{"compound": "Rh(111) with a terrace Br density of 1.0 per nm²", "system": "etch step *RhBr2 + *Br → RhBr3(g) (the Rh is an adatom, and takes Br from the terrace), in-plane supercell area: 0.99 nm2", "method": "r2SCAN+rVV10", "remark": "r2SCAN+rVV10's magnetism here may be an artefact", "Bader charge of the reacting Br atom at the transition state [e]": -0.34}